Simulation summary

We ran RPBE on Mg substituting for Co at the coincidence interface of Si-terminated CoSi2(111) with β-Si3N4(0001) (one solute atom per 0.49 nm², matched at 4:1 surface cells, rotated by 0°, Si3N4 strained by -1.2% and -1.2%) (remark: not checked against measurements; an idealized interface, with no sites tried inside the Si3N4; depends on the coverage, as the cell is narrow; the solute relaxes over 1 Å off that site) and found that its segregation energy from its most stable form, off the lattice sites beside an empty Co site, in bulk CoSi2 (negative if bound) (most stable site) is -1.90 eV.